Computed values

Q: What does HSE06 give for La2MgWO6 in P-1?
A: The theoretical band gap is 1.6 eV.

Task: estimate the r2SCAN result for CaLa2Y in R-3m.
Answer: relative change in magnetic moment per unit volumetric strain, (dM/M)/(dV/V) 2.91 and bulk modulus of elasticity 23.6 GPa

Task: estimate the r²SCAN+rVV10 result for Ba(OH)Br·2H2O in P4/nmm.
Answer: principal EFG component V_zz at the Ba site 0.59 ×10²¹ V/m², asymmetry parameter of the electric field gradient at Ba 0.00, magnitude of the Ba quadrupole coupling constant 3.35 MHz, highest zero-field quadrupole resonance frequency of the Ba nuclei 1.68 MHz, principal EFG component V_zz at the Br site -3.43 ×10²¹ V/m² and asymmetry parameter of the electric field gradient at Br 0.00

Task: estimate the HSE06 result for CrPaTiO6 in P-31c.
Answer: theoretical smallest valence-to-conduction band separation at the same k-point 3.31 eV and theoretical fundamental gap including spin–orbit effects 3.15 eV

Task: estimate the r2SCAN result for Ti2IrZn in Cmcm.
Answer: Fermi-level DOS projected onto Ti 3d orbitals (per eV per Ti atom) 1.26, Fermi-level DOS projected onto Ir 5d orbitals (per eV per Ir atom) 0.41 and Fermi-level DOS projected onto Zn 3d orbitals (per eV per Zn atom) 0.016

Task: estimate the r²SCAN+rVV10 result for RbLiTiTe3 in P2_1/m.
Answer: mean Bader atomic volume of rubidium 29.2 Å^3, mean Bader atomic volume of lithium 3.8 Å^3, mean Bader atomic volume of titanium 11.3 Å^3 and mean Bader atomic volume of tellurium 45.9 Å^3

Task: estimate the r2SCAN result for Ce(PO4)Cl in C2/m.
Answer: ΔE_f -2.8 eV/atom

Q: What does r2SCAN give for La2Rh3PtIn2 in P3m1?
A: The interband part of Im ε(ω) at a photon energy of 0.5 eV is 74, the interband part of Im ε(ω) at a photon energy of 0.75 eV is 55, the interband part of Im ε(ω) at a photon energy of 1 eV is 33, the interband part of Im ε(ω) at a photon energy of 1.25 eV is 30, the interband part of Im ε(ω) at a photon energy of 1.5 eV is 21 and the interband part of Im ε(ω) at a photon energy of 2 eV is 18.

Task: estimate the r²SCAN+U result for CaBiFe2O6 in R3.
Answer: shear modulus 65.4 GPa, tensile modulus 170 GPa, Poisson's coefficient ν 0.30, mass density 6.34 g/cm³, bulk modulus of elasticity 136 GPa and Ranganathan–Ostoja-Starzewski anisotropy index 0.30

Q: What does r2SCAN give for MnZr3Se6 in R-3?
A: The ΔE_f is -1.5 eV/atom.

Q: What does r²SCAN+rVV10 shifted to the HSE06 gap give for YInTe3 in Ama2?
A: The theoretical E_onset − E_g is 0.46 eV, the lowest photon energy with direct absorption coefficient α_dir ≥ 10 μm⁻¹ is 2.39 eV, the direct optical absorption coefficient α at λ = 589 nm is 4.1 per μm and the ideal solar conversion efficiency of a 0.5 micron thick PV cell without phonon-assisted absorption is 20.1 %.

Task: estimate the r²SCAN+rVV10 shifted to the HSE06 gap result for C7H13N3 in P-1.
Answer: index of refraction at 589 nm for light polarized 28° from the c-axis 1.60, refractive index at 589 nm in a direction 47° from the a axis 1.69 and n(589 nm) at 34° from the b axis 1.75